DFT results

Task: estimate the PBE result for Ga2PAs (Ima2).
Answer: mean atomic volume 22.4 Å³ per atom

Task: estimate the PBEsol result for Ir3VO6 (R3).
Answer: mean atomic volume 10.6 Å³ per atom

Task: estimate the LDA result for ZrNb3C4 (R-3m).
Answer: mean atomic volume 11.2 Å³ per atom

Q: What does PET-OMat-S (machine-learned potential) give for MoCoAl10 (R-3) (+0.8% biaxial strain in the (0001) plane)?
A: The mean atomic volume is 15.3 Å³ per atom.

Task: estimate the MACE-MPA-0 (machine-learned potential) result for IrV3O8 (C2/m).
Answer: mean atomic volume 10.6 Å³ per atom

Q: What does MACE-MPA-0 (machine-learned potential) give for AlIn3SbAs3 (R3m)?
A: The mean atomic volume is 29.5 Å³ per atom.

Q: What does MACE-MPA-0+D3(BJ) (machine-learned potential) give for InGaAl2P4 (Pmm2)?
A: The mean atomic volume is 21.5 Å³ per atom.

Task: estimate the PET-OMat-S (machine-learned potential) result for Ga3PBiSb (Imm2).
Answer: mean atomic volume 27.8 Å³ per atom